{"compound": "the aqueous oxidation of the Ge-Si bond of Ge(OSiH3)2(SiH3)-SiH3 (a cluster model of SiGe under its native oxide) by peracetic acid", "system": "3 further explicit waters, etchant at 1 mol/L, multistep oxidation", "method": "ωB97M-V/C-PCM//B3LYP-D4", "remark": "this method missed its lab check; ωB97M-V's barriers for Ge and SiGe are far above those from measured etch rates", "Gibbs free energy of activation ΔG‡ at 25 °C for the greatest climb from the reactants or any previously reached minimum [kJ mol⁻¹]": 89.4, "log10 of the per-bond transition state theory rate in s⁻¹ at 25 °C in 1 M etchant": -2.9}
{"compound": "OH⁻-mediated Si–N bond scission in the SiCN model cluster Si(NH2)3-NHCH3 in water", "system": "3 further explicit waters, etchant at 1 mol/L, associative path", "method": "PBE0-D3(BJ)/SMD//B3LYP-D4", "remark": "this method missed its lab check; ωB97M-V's Si-N barriers are far below those from measured etch rates", "Gibbs free energy of activation ΔG‡ at 25 °C for the greatest climb from the reactants or any previously reached minimum [kJ mol⁻¹]": 78.3, "log10 of the per-bond transition state theory rate in s⁻¹ at 25 °C in 1 M etchant": -0.9}
{"compound": "the aqueous cleavage of the Si-F bond of Si(SiH3)3-F (a cluster model of silicon after a halogen's etch) by OH⁻", "system": "1 further explicit water, etchant at 1 mol/L, associative path", "method": "LC-ωPBE-D3(BJ)/SMD//B3LYP-D4", "remark": "this method missed its lab check; rough, as its top isn't a saddle; with so few waters the separated reactants lie too high, so the etchant seems too reactive", "Gibbs free energy of activation ΔG‡ at 25 °C for the greatest climb from the reactants or any previously reached minimum [kJ mol⁻¹]": 31.8, "log10 of the per-bond transition state theory rate in s⁻¹ at 25 °C in 1 M etchant": 7.2}
{"compound": "attack of aqueous HF2⁻, accompanied by NH4⁺, that breaks the Ge–Ge bond of the Ge cluster model GeH2(GeH3)-GeH3", "system": "3 further explicit waters, etchant at 1 mol/L, its parts already together, direct path with no adduct", "method": "ωB97M-V/C-PCM//B3LYP-D4", "remark": "this method missed its lab check; ωB97M-V's barriers for Ge and SiGe are far above those from measured etch rates", "Gibbs free energy of activation ΔG‡ at 25 °C for the greatest climb from the reactants or any previously reached minimum [kJ mol⁻¹]": 164.6, "per-bond log10 TST rate (rate in s⁻¹) for 1 M preassociated etchant at T = 25 °C": -16.0}
{"compound": "aqueous cleavage of the Si-Si bond of SiF-Si across the dimer of a nine-atom cage cut from Si(100) and capped with H (a cluster model of silicon) by HF", "system": "3 further explicit waters, etchant at 1 mol/L, associative path", "method": "ωB97M-V/C-PCM//B3LYP-D4", "remark": "this method missed its lab check", "Gibbs free energy of activation ΔG‡ at 25 °C for the greatest climb from the reactants or any previously reached minimum [kJ mol⁻¹]": 84.1, "log10 of the per-bond transition state theory rate in s⁻¹ at 25 °C in 1 M etchant": -1.9}
{"compound": "aqueous wet-etch step in which two HF together break the Si-O bond of the SiO2 model SiF3-OSiH3", "system": "3 further explicit waters, etchant at 1 mol/L, its parts already together, associative path", "method": "PBE0-D3(BJ)/SMD//B3LYP-D4", "remark": "this method missed its lab check", "Gibbs free energy of activation ΔG‡ at 25 °C for the greatest climb from the reactants or any previously reached minimum [kJ mol⁻¹]": 39.5, "per-bond log10 TST rate (rate in s⁻¹) for 1 M preassociated etchant at T = 25 °C": 5.9}
{"compound": "water-induced Si–H scission in Si(OH)F2-H under aqueous conditions", "system": "3 further explicit waters, in pure water, an alternative to the lowest path found, associative path", "method": "ωB97M-V/SMD//B3LYP-D4", "remark": "this method missed its lab check", "Gibbs free energy of activation ΔG‡ at 25 °C for the greatest climb from the reactants or any previously reached minimum [kJ mol⁻¹]": 77.9}
{"compound": "Ge-Si bond oxidation in SiGe (modeled as a GeH3-SiH3 cluster) by peracetic acid (PAA) in aqueous solution", "system": "3 further explicit waters, etchant at 1 mol/L, an alternative to the lowest path found, multistep oxidation", "method": "r2SCAN-D4/SMD//B3LYP-D4", "remark": "this method missed its lab check; ωB97M-V's barriers for Ge and SiGe are far above those from measured etch rates", "Gibbs free energy of activation ΔG‡ at 25 °C for the greatest climb from the reactants or any previously reached minimum [kJ mol⁻¹]": 83.6}